Simulation summary

r2SCAN on HSE06 geometries run on C-type O₃Y₂, Ge_Y, charge 0, spin 1/2, on the Y site with 6 O at a mean 2.28 Å, about C3 symmetry, nucleus: Y with 6 O at 2.27 to 2.32 Å, 5.45 Å from the atom with the most spin, mean of 3 alike (remark: this charge is never the stable one) finished: atomic spin population (Voronoi partitioning) = 0.000 electrons
PBEsol on HSE06 geometries run on HfO2 (Pca21), Al on Hf's site next to Ta on Hf's site, charge +1, spin 1/2, about C1 symmetry, nucleus: Hf with 7 O at 2.04 to 2.26 Å, 3.68 Å from the atom with the most spin (remark: the electron may be partly the host's own) finished: atomic spin population (Voronoi partitioning) = -0.001 electrons